Q: What does GGA-PBEsol give for Cs2CaCd2Te4 [#12] (remark: without LO-TO splitting)?
A: The highest phonon wavenumber at q = 0 (without LO–TO splitting) is 190 cm⁻¹.

Q: What does r²SCAN give for FeRh3Al2 [#123] (+1.5% axial strain in the [100] direction)?
A: The total magnetic moment per atom is 0.73 μ_B/atom.